Simulation summary

1. La<sub>2</sub>GaTe [Cmcm]: hybrid DFT (HSE06) density of states within about 0.2 eV of the Fermi energy 0.494 states/eV per atom
2. TiNiSi<sub>4</sub> [R-3m], +1.5% [11-20] uniaxial strain, lateral dimensions fixed: DFT-PBEsol density of states within about 0.2 eV of the Fermi energy 0.362 states/eV per atom, strain energy per atom 2.305 meV atom⁻¹, axial stress under uniaxial loading (tensile positive) 3.323 GPa